Computed values

substitutional S–V_Rh pair diffusion along the Σ3 (112)[1-10] symmetric tilt grain boundary in CsCl-type RhAl | RPBE (remark: not checked against measurements) | point-defect segregation energy from bulk RhAl (negative if exothermic): -1.53 eV